First-principles data

formula	symmetry	system	theory	remark	highest zone-center phonon [cm-1]
rhombohedral ordered AlTe₀.₅S₀.₅	R3m	fixed Ga₂TeS cell	LDA	without LO-TO splitting	329
rhombohedral Al₅As₆In	R3	-	PET-OMAD-S (machine-learned potential)	without LO-TO splitting	351